Simulation summary

## matlockite-type SrFCl
GW (G0W0@PBEsol) results
calculated Eg^dir: 8.626 eV

## Sc2GeSb2Se7 [P-3m1, No. 164], +0.75% isotropic strain within the (0001) plane
HSE06 results
calculated Eg^dir: 0.769 eV